First-principles data

| Crystal | Space group | Case | Theory | Remark | Result | observed |
|---|---|---|---|---|---|---|
| ordered ZnTe0.5Se0.5 | P3m1 | vanadium on the Zn site, 1b position, (x, y, z) = (1/3, 2/3, 0.47), growth chemical potentials giving the defect its lowest E_form | r2SCAN+rVV10 with HSE06 band edges | - | formation energy with Fermi level at valence band top (charge +2) 1.28 eV; formation energy with Fermi level at valence band top (charge +1) 0.66 eV; formation energy with Fermi level at valence band top (charge 0) 1.34 eV; formation energy with Fermi level at valence band top (charge -1) 3.52 eV | - |
| α-Mg2SiO4 | - | - | DFT (r2SCAN) | - | formation energy -3.1 eV/atom | formation enthalpy -2170 kJ/mol (forsterite, 298 K, HF solution calorimetry) |
| CaAl2SiO6 | Cc | Si vacancy | r2SCAN with HSE06 band edges | further charges may be stable | unpaired electrons (charge +2) 0.00; unpaired electrons (charge +1) 1; unpaired electrons (charge 0) 2; unpaired electrons (charge -1) 1; unpaired electrons (charge -2) 2; unpaired electrons (charge -3) 1 | - |
| CuTa2(P2O7)3 | P2_1/c | - | DFT (r2SCAN) | - | energy above hull 0.0 meV/atom; cohesive energy 5.75 eV/atom; density 3.99 g/cm³; formation energy with spin-orbit coupling -2.421 eV/atom | - |
| ordered GeTe0.25Se0.75 (010) surface | Pmn2_1 | top layer Ge, then GeTeSe, from the bulk band edges | hybrid DFT (HSE06) | - | ionization energy 4.5 eV | - |
| HgTe | P3_221 | Hg-on-Te antisite defect, defect formation energy minimized over growth conditions | r2SCAN+rVV10 with HSE06 band edges | - | formation energy with Fermi level at valence band top (charge 0) 0.81 eV; formation energy with Fermi level at valence band top (charge -1) 1.68 eV; formation energy with Fermi level at valence band top (charge -2) 2.32 eV; formation energy with Fermi level at valence band top (charge -3) 3.61 eV; formation energy with Fermi level at valence band top (charge -4) 4.58 eV | - |
| ScCu2 (110) surface | I4/mmm | top layer ScCu2, then ScCu2 | DFT (r2SCAN) | - | surface energy 1.4 J/m2 | - |
| Pr2MoB2O9 | P-1 | - | r2SCAN with HSE06 band edges | only lower bounds | n type limit below conduction band 0.49 eV | - |
| NaVSe2 (11-26) surface | R-3m | top layer Se, then NaV | DFT (r2SCAN) | - | work function 4.3 eV | - |
| Ru2Si (100) surface | Pnma | top layer Ru, then Ru and Si | DFT (r2SCAN) | - | outer atoms move out from slab middle (Ru) -0.38 Å | - |
| Pb6B10O21 | P-1 | Bi on the Pb site, Wyck. 2i, x/a = 0.24, y/b = 0.26, z/c = 0.06 | r2SCAN with HSE06 band edges | further charges may be stable | zero phonon line (hole capture at charge 0) 3.09 eV; relaxation energy (hole capture at charge 0) 1.51 eV; mean phonon energy (hole capture at charge 0) 54 meV; lower bound on the Huang Rhys factor (hole capture at charge 0) 28.1; classical barrier to nonradiative capture (hole capture at charge 0) 0.42 eV; emission peak if radiative (hole capture at charge 0) 1.59 eV | - |
| ZrVO4 | C2/m | (001) surface, ending in O over O and ZrV | r2SCAN+U | - | filled surface states above valence top 0.38 eV; tensile surface stress averaged over directions 0.8 N/m | - |
| YBi15O24 (011) surface | Pm | top layer 2 O, then O and 2 O, from the bulk band edges | DFT (r2SCAN) | - | electron affinity 3.7 eV | - |
| YPt2Sn (0001) surface | P6_3/mmc | top layer a half layer of Pt, then Sn | DFT (r2SCAN) | - | work function 4.5 eV | - |
| Fe2B2O5 (10-2) surface | P-1 | top layer O, then O and Fe2B2O, from the bulk band edges | hybrid DFT (HSE06) | - | electron affinity 1.6 eV | - |
| AgGa0.625Al0.375Se2 | I-42d | random-alloy phase | DFT (r2SCAN) | - | volume 25 Å³/atom | - |
| Fe5SiB2 (101) surface | I4/mcm | top layer Si, then Fe | DFT (r2SCAN) | - | work function 4.7 eV | - |
| wurtz-stannite Cu2HgSiS4 (110) surface | - | top layer HgS, then CuS | DFT (r2SCAN) | - | surface energy 0.3 J/m2 | - |
| monoclinic ZrO2 | - | Sc–Y defect pair (Sc_Zr–Y_Zr) | hybrid DFT (HSE06) | the host may rearrange around Sc_Zr–Y_Zr(0); shallow levels aren't counted | highest stable charge 0 e | - |
| AgS2O6F2 | P2_1/c | neutral S vacancy, lattice site 4e, (x, y, z) = (0.15, 0.22, 0.33), at the S-rich chemical potential | DFT (r2SCAN) | - | unrelaxed formation energy 13.62 eV; change of net moment 0.0 μB | - |
| diamond cubic Si | Fd-3m | Ge on Si's site next to P on Si's site | hybrid DFT (HSE06) | - | binding energy (positive if they attract) (Fermi level at the valence band's top) 0.00 eV; binding energy (positive if they attract) (Fermi level at mid-gap) 0.00 eV; binding energy (positive if they attract) (Fermi level at the conduction band's bottom) 0.00 eV; binding energy (positive if they attract) (between neutral defects) 0.00 eV | - |
| antifluorite Mg2C | - | H in an interstitial position | r2SCAN with HSE06 band edges | further charges may be stable | transition level above valence band (+1/-1) 1.37 eV; transition level below conduction band (+1/-1) 0.03 eV | - |
| LaPS4 | I4_1/acd | Mg on the La site, site at 0 0.25 0.38, multiplicity 8, Wyckoff letter a | r2SCAN+rVV10 with HSE06 band edges | - | unpaired electrons (charge +1) 0.00; unpaired electrons (charge 0) 1; unpaired electrons (charge -1) 0.00 | - |
| CdIn2SiAs4 (102) surface | I-42m | top layer As, then CdIn2SiAs2 | r2SCAN+rVV10 | - | tensile surface stress averaged over directions 0.5 N/m | - |